DFT results

K3O3N [I4cm, tetragonal] was studied in r²SCAN, where its ρ_calc equals 2.24 g/cm³, its E_hull (compound itself excluded from the hull) equals 22 meV per atom and its cohesion energy equals 3.34 eV/atom. RbScSiO4 [R-3] was studied in r²SCAN, where its high-frequency dielectric constant ε_∞ (r2SCAN) equals 2.82. PbBa2I6 [P-62m, hexagonal] was studied in r2SCAN+rVV10, where its volume per atom equals 39 Å³ per atom. ThCu2 [P6/mmm] was studied in r²SCAN, where its rigidity modulus equals 31 GPa and its Young's modulus E equals 84 GPa.